amorphous Al2O3 surface bearing 7.2 OH groups per nm², reaction [C2H5O]* + MoOCl4 → Cl* + [C2H5O]MoOCl3 at a full inhibitor layer of ethanol (bound by EtOH + OH* → C2H5O* + H2O; 5.4 per nm²), less one molecule per cell,, in-plane cell area 1.11 nm² by r2SCAN+rVV10 (remark: an unconfirmed saddle; one patch of a glass that a learned potential made; the slab has a lower form) => reacting Mo-O distance at the transition state 3.02 Å, reacting Cl-Al distance at the transition state 2.69 Å, reacting Mo-Cl distance at the transition state 2.43 Å
a-Si3N4 with 4.3 NH2/nm² and 4.3 NH/nm², reaction [C2H3O2]* + Mo(NtBu)2(NMe2)2 → NMe2* + [C2H3O2]Mo(NtBu)2(NMe2) (Mo(NtBu)2(NMe2)2 = bis(tert-butylimido)bis(dimethylamido)molybdenum) at a full inhibitor layer of acetic acid (bound by AcOH + NH2* → C2H3O2* + NH3; 4.3 per nm²), less one molecule per cell,, in-plane cell area 1.16 nm² by r2SCAN+rVV10 (remark: an unconfirmed saddle; one patch of a glass that a learned potential made; the slab has a lower form) => reacting Mo-O distance at the transition state 3.37 Å, reacting N-Si distance at the transition state 2.30 Å, reacting Mo-N distance at the transition state 2.11 Å, reacting O-Si distance at the transition state 1.68 Å
amorphous Ta2O5 surface bearing 4.7 OH groups per nm², reaction MoCl5 → MoCl4* + Cl* at a full inhibitor layer of acetic acid (bound by AcOH + OH* → C2H3O2* + H2O; 3.9 per nm²), in-plane cell area 1.27 nm² by r2SCAN+rVV10 (remark: one patch of a glass that a learned potential made; the reference layer relaxed to a lower form; the slab has a lower form) => reacting Mo-O distance at the transition state 2.05 Å, reacting Cl-Ta distance at the transition state 2.43 Å, reacting Mo-Cl distance at the transition state 3.23 Å, reacting O-Ta distance at the transition state 2.14 Å
amorphous SiO2 surface bearing 4.1 OH groups per nm², reaction [C4H10O3P]* + Mo(CO)6 → [C4H10O3P]Mo(CO)5* + CO at a full inhibitor layer of butylphosphonic acid (bound by BuPO3H2 + OH* → PC4H10O3* + H2O; 3.4 per nm²), less one molecule per cell,, in-plane cell area 1.45 nm² by r2SCAN+rVV10 (remark: an unconfirmed saddle; one patch of a glass that a learned potential made; the slab has a lower form) => reacting Mo-O distance at the transition state 2.65 Å, reacting Mo-C distance at the transition state 2.70 Å